Computed values

Task: estimate the DFT (r2SCAN) result for Sr7NbSi2N9 in P2_1/m, no. 11.
Answer: magnetization M 0.0 μ_B/atom

Task: estimate the DFT (r2SCAN) result for CdZnCr4Se8 in F-43m.
Answer: magnetization M 0.9 μ_B/atom

Q: What does r2SCAN+rVV10 give for mercury(II) bromide (HgBr2) in Pa-3, no. 205?
A: The E_f is -0.5 eV atom⁻¹.
As measured, HgBr2 (Cmc21) has a formation enthalpy of -169.45 kJ/mol (298 K).

Task: estimate the r2SCAN+rVV10 result for RbClF2 in P4/mmm, no. 123.
Answer: E_f -1.8 eV atom⁻¹